Compound  Symmetry  Method  Cell parameter a [Å]  b-axis lattice constant [Å]  Unit-cell edge length c [Å]  Crystal density [g/cm³]  Mean nearest-neighbor separation [Å]  Separation of the closest pair of atoms [Å]
PtNiSi₂  Pmc2₁  LDA  3.420  5.736  5.325  9.856  2.298  2.275